Computed values

Calculations on the step Al(N(CH<sub>3</sub>)<sub>2</sub>)2(EtCp)* ⟶ Al(N(CH<sub>3</sub>)<sub>2</sub>)2* + (EtCp)* over Al-terminated Ni<sub>2</sub>Al<sub>3</sub>(10-11) with r2SCAN+rVV10//rev-vdW-DF2 (remark: the same calculation in rev-vdW-DF2 missed its lab check; an adsorbate's ring lies on the surface, and has nearly left its metal) yield an E<sub>a</sub> from the adsorbed reactant of 0.43 eV.
With LDA, we obtain for Hf<sub>0.5</sub>Zr<sub>0.5</sub>O<sub>2</sub> + 6.25 at.% Al (cation basis), orthorhombic Pbca, antipolar, with 1.56% of O sites empty to balance the dopant charge (coherent with the (001) plane of the polar phase at +1% biaxial strain, in its own most stable orientation, one SQS supercell (Hf<sub>15</sub>Zr<sub>15</sub>Al<sub>2</sub>O<sub>63</sub>)) (remark: not checked against measurements) a ΔE relative to the polar Pca2_1 film of -5.1 meV per formula unit.
With ωB97M-V/SMD//B3LYP-D4, we obtain for the aqueous cleavage of the Zr-O bond of Zr(OH)3-OSi(OH)3 (a cluster model of a silicate of Zr) by H3PO4 (3 further explicit waters, etchant at 1 mol/L, a path on which the metal first binds the new group) (remark: this method missed its lab check; the metal has fewer neighbors than in many solids, so may react far more easily than its film; the metal may hold too few waters; ωB97M-V's barriers on metals are below measured ones; forms with a further bridge, which can be much lower, were left out) a gas-phase electronic term ΔE‡_gas of the Gibbs energy of activation at 25 °C of 91.3 kJ/mol, a solvation contribution to the Gibbs free energy of activation (implicit solvent, 25 °C) of -46.0 kJ/mol, a ΔZPVE term in ΔG‡ (25 °C) of -0.4 kJ/mol, a thermal enthalpy part of the Gibbs energy barrier at 25 °C of -2.1 kJ/mol and an entropic barrier −TΔS‡ at 25 °C of 4.8 kJ/mol.
With DD-RSH-CAM, we obtain for a Ni-on-Ga substitution in ordered Ga<sub>0.875</sub>Al<sub>0.125</sub>As (F-43m) (atomically ordered alloy, substitution at the 4a Wyckoff site, 4 neighbouring As atoms, average site–As distance 2.46 Å) (remark: a further charge may be stable; this method missed its lab check) a most positive stable charge state of 0.00 e and a lowest stable charge state of -1 e.
With r2SCAN, we obtain for a freestanding 2.97-nm-thick (110)-oriented thin film of AuAl<sub>2</sub> (Fm-3m) (number of atomic layers N = 14) (remark: not checked against measurements) an energy per atom relative to the bulk crystal at 0 K of 0.101 eV per atom and an energy relative to bulk, normalised to the nominal surface area (T = 0 K) of 1.34 J/m².
Calculations on a pair made of Zn on a lattice site and Ge on a lattice site in diamond cubic Si (Fd-3m) (M<sub>tot</sub> = 1 μ_B at q = -1, M<sub>tot</sub> = 0 μ_B at q = -2) with DD-r2SCAN (remark: the carrier changes its orbital on the way; from an extrapolated curve; such barriers missed their lab check, and real ones can be far lower) yield a hole capture barrier E<sub>b</sub> (classical, CCD, initial charge state q = -2) of 0.77 eV.
Calculations on P on Si's site near Si on Nb's site in NbSi<sub>2</sub> (P6<sub>2</sub>22) with r2SCAN (remark: another form has nearly the same energy) yield a Δr(P, nearest ideal Si site) of 0.12 Å.
Calculations on the gas-phase protolysis Ta((CH3)3CN)(N(CH3)2)3 + (CH3)3CNH2 → Ta((CH3)3CNH)((CH3)3CN)(N(CH3)2)2 + HN(CH3)2 with r2SCAN-D4//ωB97X-D3(BJ) (remark: the same calculation in ωB97M-V missed its lab check on transition metals' reaction enthalpies) yield a reaction enthalpy ΔH<sub>r</sub> (298 K) of 0.2 kJ/mol.
Calculations on an O atom (bonded to 1 In and 3 Ga; to 1 In and 2 Ga without the defect; 3.49 Å from the defect) at an O vacancy (charge +2; the missing O was bonded to 2 In and 2 Ga; nearest metals Ga at 2.3 Å, In at 2.3 Å, Ga at 2.4 Å, In at 2.6 Å and Ga at 3.4 Å) in amorphous indium gallium oxide with an atomic In:Ga ratio of 3:1 with LAK on r2SCAN geometries (remark: such values missed their lab check; a learned potential made the glass; includes a lasting rearrangement of the glass) yield a ¹⁷O NMR quadrupolar coupling parameter C_Q of 3.14 MHz.
With r2SCAN, we obtain for an O atom (bonded to 3 Ga at 1.85 Å) in amorphous Ga2O3 (defect-free, quenched sample 6) (remark: such values missed their lab check; a learned potential made the glass) a ¹⁷O NMR quadrupolar coupling parameter C_Q of 5.60 MHz and an EFG asymmetry parameter η of 0.36.
Calculations on a pair made of a Sc-on-Ga substitution and a Ca-on-Ga substitution in alpha-GaN (charge 0, spin 1/2, about C1 symmetry, nucleus: Ca with 4 N at 2.19 to 2.25 Å, part of the defect, 2.25 Å from the atom with the most spin) with PBEsol on HSE06 geometries yield a ⁴³Ca quadrupolar coupling constant C<sub>Q</sub> of -1.47 MHz and a net unpaired spin inside the atomic Voronoi polyhedron of 0.032 electrons.
Calculations on an In atom (bonded to 6 O; 3.95 Å from the defect) at interstitial H (charge -1; as a hydroxyl; nearest metals Zn at 2.6 Å, Zn at 2.6 Å, In at 2.6 Å, In at 2.8 Å and In at 2.8 Å) in amorphous In-Ga-Zn-O (In:Ga:Zn = 2:1:3) with r2SCAN (remark: such values missed their lab check, which had only other elements; a learned potential made the glass; it may ionize in a larger cell; metals trap two of the electrons, and in HSE06 such forms are almost never as stable as charge +1; includes a lasting rearrangement of the glass) yield a ¹¹⁵In C_Q of 195 MHz and an EFG asymmetry parameter η of 0.48.